{"formula": "Mg2Cd2AsSe2I", "sg": "P1", "xc": "DFT-r2SCAN", "electron effective mass m* [m_0]": 0.17}
{"formula": "Cr2O3", "sg": "Immm, No. 71", "case": "(010)-oriented surface, t_film = 7.7 Å", "xc": "PBEsol+U", "remark": "not the ground state", "ionization energy [eV]": 4.86}
{"formula": "Zr4FeGa", "sg": "P4/mcc, No. 124", "case": "neutral gallium self-interstitial, 24-atom simulation cell", "xc": "DFT-r2SCAN", "largest displacement magnitude among host-lattice atoms [Å]": 2.701}
{"formula": "InSn", "sg": "I41/amd, No. 141", "case": "(110)-oriented surface, t_film = 5.1 Å", "xc": "DFT-HSE06", "mean density of states in a window of roughly ±0.2 eV centred on EF [states/eV per atom]": 0.435}